Within r²SCAN, an In atom (bonded to 5 O; to 6 O without the defect; 1.97 Å from the defect) at an O vacancy (charge +2; the missing O was bonded to 1 In and 2 Ga; nearest metals In at 2.0 Å, Ga at 2.3 Å, Ga at 2.5 Å, Ga at 3.5 Å and Ga at 3.7 Å) in amorphous indium gallium zinc oxide with an atomic ratio of In:Ga:Zn = 2:3:1 (remark: not checked against measurements; a learned potential made the glass; includes a lasting rearrangement of the glass; without the cell's charged background, about 0.2 eV higher per unit of positive charge; with the core hole its sign may differ) is found to have an initial-state In 1s core-level binding energy shift relative to the In average in the defect-free film of 0.35 eV and an initial-state In 1s core-level binding energy shift relative to the same atom in the defect-free structure of 0.20 eV.
Within r²SCAN, an In atom (bonded to 4 O and 1 H; to 5 O without the defect; 2.27 Å from the defect) at an O vacancy holding one H (charge +1; as H on metal; the missing O was bonded to 2 In and 2 Zn; nearest metals Zn at 1.9 Å, In at 2.2 Å, In at 2.3 Å, Zn at 2.7 Å and In at 3.8 Å) in amorphous indium-zinc oxide (5:1 In:Zn) (remark: not checked against measurements; a learned potential made the glass; without the cell's charged background, about 0.2 eV higher per unit of positive charge; with the core hole its sign may differ) is found to have an initial-state In 1s core-level binding energy shift relative to the In average in the defect-free film of 0.32 eV and an initial-state In 1s core-level binding energy shift relative to the same atom in the defect-free structure of 0.42 eV.
Within r²SCAN, an In atom (neighbours O at 2.08, 2.17, 2.17 and 2.34 Å; H at 1.76 Å; nearest metal In at 2.99 Å; 1.76 Å from the defect) at an O vacancy with one H 2.1 Å away (charge -1; as H on metal; the missing O was bonded to 3 In; the metals nearest to the vacant site are In at 1.6 Å, In at 1.8 Å, In at 2.1 Å, In at 3.6 Å and In at 3.8 Å) in amorphous In2O3 (remark: not checked against measurements; a learned potential made the glass; it may ionize in a larger cell; metals trap two of the electrons, and in HSE06 such forms are almost never as stable as charge +1; without the cell's charged background, about 0.2 eV higher per unit of positive charge; with the core hole its sign may differ) is found to have an initial-state In 1s core-level binding energy shift relative to the In average in the defect-free film of 0.30 eV and an initial-state In 1s core-level binding energy shift relative to the same atom in the defect-free structure of 0.12 eV.
Within r²SCAN, an In atom (bonded to 6 O; 2.48 Å from the defect) at an O vacancy (charge +2; the missing O was bonded to 2 In and 1 Ga; nearest metals Ga at 2.0 Å, In at 2.3 Å, In at 2.5 Å, Ga at 2.7 Å and In at 3.0 Å) in amorphous indium-gallium oxide (2:1 In:Ga) (remark: not checked against measurements; a learned potential made the glass; without the cell's charged background, about 0.2 eV higher per unit of positive charge; with the core hole its sign may differ) is found to have an initial-state In 1s core-level binding energy shift relative to the In average in the defect-free film of 0.14 eV and an initial-state In 1s core-level binding energy shift relative to the same atom in the defect-free structure of 0.45 eV.
Within r²SCAN, an In atom (bonded to 6 O; 3.15 Å from the defect) at interstitial H (charge +1; as a hydroxyl; nearest metals In at 2.6 Å, Ga at 2.6 Å, In at 2.7 Å, In at 3.1 Å and In at 3.2 Å) in amorphous indium gallium zinc oxide with an atomic ratio of In:Ga:Zn = 2:1:3 (remark: not checked against measurements; a learned potential made the glass; includes a lasting rearrangement of the glass; without the cell's charged background, about 0.2 eV higher per unit of positive charge; with the core hole its sign may differ) is found to have an initial-state In 1s core-level binding energy shift relative to the In average in the defect-free film of -0.44 eV and an initial-state In 1s core-level binding energy shift relative to the same atom in the defect-free structure of -0.06 eV.
Within r²SCAN, an In atom (bonded to 6 O; 3.91 Å from the defect) at an O vacancy with one H 2.1 Å away (charge -1; as H on metal; the missing O was bonded to 3 In and 1 Zn; the metals nearest to the vacant site are In at 1.6 Å, In at 1.8 Å, Zn at 2.4 Å, In at 2.8 Å and In at 3.5 Å) in amorphous indium gallium zinc oxide with an atomic ratio of In:Ga:Zn = 10:1:1 (remark: not checked against measurements; a learned potential made the glass; it may ionize in a larger cell; metals trap two of the electrons, and in HSE06 such forms are almost never as stable as charge +1; without the cell's charged background, about 0.2 eV higher per unit of positive charge; with the core hole its sign may differ) is found to have an initial-state In 1s core-level binding energy shift relative to the In average in the defect-free film of 0.16 eV and an initial-state In 1s core-level binding energy shift relative to the same atom in the defect-free structure of 0.07 eV.
Within r²SCAN, an In atom (bonded to 6 O; 3.00 Å from the defect) at an O vacancy with one H 3.1 Å away (charge -1; as H on metal; the missing O was bonded to 3 In; the metals nearest to the vacant site are In at 1.5 Å, In at 2.1 Å, In at 2.4 Å, Zn at 2.4 Å and In at 3.6 Å) in amorphous indium-zinc oxide (2:1 In:Zn) (remark: not checked against measurements; a learned potential made the glass; it may ionize in a larger cell; metals trap two of the electrons, and in HSE06 such forms are almost never as stable as charge +1; includes a lasting rearrangement of the glass; without the cell's charged background, about 0.2 eV higher per unit of positive charge; with the core hole its sign may differ) is found to have an initial-state In 1s core-level binding energy shift relative to the In average in the defect-free film of 0.03 eV and an initial-state In 1s core-level binding energy shift relative to the same atom in the defect-free structure of -0.08 eV.